- interstitial H near the interface of HfO2 on In-terminated InP(001), 1.5 Å into the InP from interface 2, the lower cation-terminated (001) face of InP against HfO2, bonded to 1 P at charge +1, bonded to 1 P at charge -1: TASK (remark: one site in one model; the same calculation in HSE06 missed its lab check) defect transition level (+1/-1) above EV of InP 1.69 eV